First-principles data

At the r²SCAN+rVV10 level, monoclinic ULi2Cs2Se4 (C2/m, #12) shows an electrons per atom (filled shells, Cs 5p) of 6.0, a band centre from the valence band top (filled shells, Cs 5p) of -8.81 eV, an electrons per atom (filled shells, U 6d) of 2.4, an electrons per atom (filled shells, U 5f) of 2.9, a band centre from the valence band top (filled shells, U 5f) of -0.60 eV and an electrons per atom (filled shells, Se 4p) of 4.9.
According to r²SCAN, monoclinic Sc12C5O (C2/m, #12) has a magnetisation of 0.041 T and a spin polarisation at Fermi level of 25 %.
At the r²SCAN level, monoclinic Ag2Ca6P (P21/c, #14) shows a field gradient Vzz (Ag) of 5.71 ×10²¹ V/m², a field gradient's asymmetry (Ag) of 0.43, a field gradient Vzz (P) of 0.40 ×10²¹ V/m² and a field gradient's asymmetry (P) of 0.99.
At the r²SCAN level, Ti3AuC (Pm-3m) shows an elastic constant (C11) of 389 GPa, an elastic constant (C12) of 80.3 GPa and an elastic constant (C44) of 104 GPa.
At the r²SCAN level, Ba2TaOS3 (Immm) shows a nearest neighbours (Ta–O) of 2.02 Å, a nearest neighbours (Ta–S) of 2.45 Å and a nearest neighbours (Ba–S) of 3.12 Å.
According to r²SCAN+rVV10, triclinic C28H38Br2Cu2N2P2PtS2 (P-1, #2) has a formation energy of -0.06 eV/atom.
According to r²SCAN, FeIr5Al6 (Cmmm) has an interband ε2 (3 eV) of 12 and an interband ε2 (5 eV) of 7.8.
At the r²SCAN level, tetragonal Ni15ZrGe4 (P4/mmm, #123) shows a states at the Fermi level per eV per atom of its element (Zr 4d) of 0.14, a states at the Fermi level per eV per atom of its element (Ni 3d) of 0.57, a states at the Fermi level per eV per atom of its element (Ge 4s) of 0.023 and a states at the Fermi level per eV per atom of its element (Ge 4p) of 0.12.